| Formula | Symmetry | Case | Theory | Remark | Result |
|---|---|---|---|---|---|
| RuGa3 | P42/mnm | (100) surface, ending in RuGa2 over RuGa2, from the bulk band edges | HSE06 | - | conduction band minimum below the vacuum level 3.80 eV |
| β-ZrSi | Cmcm, No. 63 | Sn as a dilute alloying solute | r2SCAN | it replaces Si; with a chemical potential of -1.24 eV for the replaced atom | solution energy referenced to the solute's elemental chemical potential 0.41 eV |
| In<sub>x</sub>Ca<sub>1−x</sub>Te (x = 0.233) | Fm-3m, No. 225 | random mixed crystal | r2SCAN+rVV10 | - | average indium–tellurium nearest-neighbour (NN) separation 3.16 Å; average calcium–tellurium nearest-neighbour (NN) separation 3.17 Å |
| wolframite-type ScTaO<sub>4</sub> | - | Cl<sub>O</sub>, Wyckoff position 4g (0.24, 0.12, 0.59) | r2SCAN with HSE06 band edges | further charges may be stable | PL band width W(300 K) for hole capture by the 0 state 0.69 eV |
| CdGa<sub>4</sub>P<sub>4</sub>S(01-120) | R3m, No. 160 | S-terminated, with CdGa<sub>4</sub>P<sub>4</sub> beneath, from the bulk band edges | HSE06 | - | conduction band minimum below the vacuum level 3.51 eV |
| Ag2BeSiSe4 | I-4 | Si on Se's site | r2SCAN with HSE06 band edges | further charges may be stable | PL band width W(300 K) for hole capture by the -1 state 0.24 eV |
| Cu<sub>2</sub>CdSnTe<sub>4</sub>(110) | I-42m, No. 121 | CdSnTe<sub>2</sub>-terminated, with Cu<sub>2</sub>Te<sub>2</sub> beneath, from the bulk band edges | r2SCAN+rVV10 | - | IP 5.09 eV |
| alpha-Al<sub>2</sub>O<sub>3</sub> | - | Zn<sub>Al</sub>–C<sub>Al</sub> center | r2SCAN | C_Al–Zn_Al(-3) has rearranged away from the named sites; the host may rearrange around C_Al–Zn_Al(-3) | metastable (3-/4-) level relative to the valence band maximum 6.04 eV |
| Al<sub>x</sub>Ga<sub>1−x</sub>P (x = 0.246) | F-43m, No. 216 | random mixed crystal | HSE06 | - | calculated E<sub>g</sub> (with SOC) 2.26 eV; calculated minimum of E<sub>c</sub>(k) − E<sub>v</sub>(k) over the k-points evaluated 3.07 eV; calculated band-gap bowing 0.06 eV |
| AgAu<sub>2</sub> | Immm, No. 71 | Mn as a dilute alloying solute | r2SCAN | it replaces Ag; with a chemical potential of -0.12 eV for the replaced atom | solution energy referenced to the solute's elemental chemical potential -0.62 eV |
| DyCoGa<sub>5</sub>(100) | P4/mmm, No. 123 | terminated by a half-occupied layer of Ga, with DyCoGa<sub>2</sub> beneath | r2SCAN | - | outward relaxation of surface Ga atoms relative to the slab center -0.02 Å |
| La<sub>3</sub>RhO<sub>6</sub>(21-34) | R-3, No. 148 | La<sub>3</sub>RhO<sub>6</sub>-terminated, with La<sub>3</sub>RhO<sub>6</sub> beneath | r2SCAN | - | surface energy γ 1.04 J/m2 |